* orthorhombic P₂SnSr₂ (Pnma, orthorhombic): r2SCAN+rVV10 V/N 29.9 A^3/atom
* tetragonal H₂Li₃Pd₂ (I4/mmm, tetragonal): DFT-r2SCAN V/N 10.5 A^3/atom
* trigonal BaNa₈O₅ (P-3m1, trigonal): DFT-r2SCAN computed lowest direct bandgap 2.86 eV
* monoclinic Al₂CaO₆Th (P2₁/m, monoclinic): DFT-r2SCAN ρ 6.67 g/cm³, cohesive energy (E_coh) 6.78 eV/atom
* monoclinic Cl₆ErLu (C2/c, monoclinic): r2SCAN+rVV10 (remark: 4f moments left out) magnetic moment 0.00 μ_B/atom
* monoclinic F₄Ge₅O₈ (P2/m, monoclinic): DFT-HSE06 computed band-gap energy 4.25 eV
* tetragonal Au₂Ta (P4/nmm, tetragonal), (0 0 1) surface plane: DFT-r2SCAN specific surface energy 0.80 J/m2
* rhombohedral CaH₆Pt (R-3m, rhombohedral): DFT-r2SCAN ρ 5.38 g/cm³, cohesive energy (E_coh) 3.18 eV/atom
* Rb4CdO3 (C2/m): DFT-r2SCAN formation energy from the elements -1.11 eV/atom
* orthorhombic AlLuO₃ (Pnma, orthorhombic): DFT-HSE06 computed band-gap energy 7.76 eV
* cubic Cu₂Te₄Yb₃ (F-43m, cubic): r2SCAN+rVV10 V/N 26.8 A^3/atom
* ThOsIrSiP (P4/nmm): DFT-r2SCAN formation energy from the elements -1.00 eV/atom
* rhombohedral CaMgO₆Sn₂ (R3, rhombohedral): DFT-r2SCAN magnetic moment 0.00 μ_B/atom
* ZrNBr (R-3m), (0001) surface: HSE06, with the vacuum from r2SCAN+rVV10 HSE06 ionization potential of the most stable surface 6.65 eV, depth of the HSE06 conduction band minimum below the vacuum level 4.32 eV
* orthorhombic PVZr (Pnma, orthorhombic), (1 1 1) surface plane: DFT-r2SCAN specific surface energy 2.42 J/m2
* Ca(pyz)2(SiF₆): VASP (PBE-D3) largest free sphere diameter D_f 4.05 Å, CO₂ binding strength 30.5 kJ/mol, C₂H₂ binding strength 43.6 kJ/mol
* AuBO3 (C2/c), (100) surface: r2SCAN+rVV10 IE (semilocal DFT) 7.55 eV, χ (semilocal DFT) 6.16 eV
* TlTcO4 (I41/a): r2SCAN+rVV10 formation energy from the elements -1.47 eV/atom
* B3 AlP: DFT-r2SCAN ρ 2.34 g/cm³, E_hull (compound itself excluded from the hull) -587 meV atom⁻¹, cohesive energy (E_coh) 4.23 eV/atom [expt.: density 2.4 g/cm³ (cubic, 300 K), cohesive energy 193 kcal/mol]
* cubic Al₃C₃La (Pm-3n, cubic): a learned potential, on slabs that it relaxed and DFT didn't area-weighted surface energy of the Wulff shape (MLIP-relaxed slabs, no DFT relaxation) 1.23 J/m2, Wulff area fraction of the main facet family from slabs relaxed with a machine-learning potential but not with DFT 85 %, Wulff shape flatness (MLIP-relaxed slabs, no DFT relaxation) 1, equilibrium morphology elongation (slabs optimised with an ML potential, not with DFT) 1, sphericity of the equilibrium crystal shape from slabs relaxed with a machine-learning potential rather than DFT 0.95
* MgSO3 (R-3): HSE06+D3 computed band-gap energy 6.16 eV
* P/Si(111): VASP (PBE) surface grafting energy 0.0749 eV per site, depth of the valence band maximum below the vacuum level 5.51 eV, EA 4.94 eV
* Re47In (P-62m): DFT-r2SCAN magnetic moment 0.00 μ_B/atom
* orthorhombic AgCaSb (Pnma, orthorhombic): DFT-PBE formation energy from the elements -0.70 eV/atom
* La2Cu8Al2H (P2), no spin: DFT-r2SCAN formation energy from the elements -0.27 eV/atom
* rhombohedral LuNaSe₂ (R-3m, rhombohedral): r2SCAN+rVV10 magnetic moment 0.00 μ_B/atom
* GaSe containing 10^18 Cd atoms/cm³, grown at 800 °C and anion richness 0.6 (0 = anion-poor, 1 = anion-rich): VASP (PBEsol) log₁₀ of the valence-band hole concentration in cm⁻³ 17.72, acceptor transition level relative to the VBM 0.0635 eV, log₁₀(solubility/cm⁻³) 18.82, supersaturation (μ − μ_sat) -0.230 eV
* BMe(CC(F)(F)F)Cl, 100 °C: our DFT code (PBE-D3) oxide-surface transition-state energy 0.10 eV, reaction energy on the oxide surface -0.39 eV, log (base 10) of the selectivity factor for oxide -3.93
* cubic CsI₃Sr (Pm-3m, cubic): r2SCAN+rVV10 magnetic moment 0.00 μ_B/atom
* hexagonal B₃Na₃O₁₆Si₅ (P6₃, hexagonal): DFT-r2SCAN computed band-gap energy 6.13 eV
* SmThAl6 (P-6m2): DFT-r2SCAN formation energy from the elements -0.47 eV/atom
* Al-doped 4H-SiC (N_Al = 10^20.65 cm⁻³, T_growth = 2200 °C, anion share = 1): our DFT code (r2SCAN) log₁₀ of the valence-band hole concentration in cm⁻³ 20.65, log₁₀(solubility/cm⁻³) 20.65, supersaturation (μ − μ_sat) -0.00197 eV